First-principles data

| formula | system | method | remark | D_0 [eV] |
|---|---|---|---|---|
| the gas-phase dissociation SiH(NHtBu)2 → Si(NHtBu)2 + H | - | B2GP-PLYP-D3(BJ)//ωB97X-D3(BJ) | not checked against measurements | 1.69 |
| gas-phase dissociation TiCp(NH2)3 → TiCp(NH2)2 + NH2 | - | B2GP-PLYP-D3(BJ)//ωB97X-D3(BJ) | not checked against measurements | 3.32 |
| the gas-phase dissociation ZnEt2(py) → ZnEt(py) + C2H5 | py: pyridine | PBE0-D3(BJ)//ωB97X-D3(BJ) | not checked against measurements | 2.53 |
| gas-phase dissociation Ge(NHMe)(NEtMe) → Ge(NEtMe) + NHMe | - | ωB97M-V//ωB97X-D3(BJ) | not checked against measurements | 3.28 |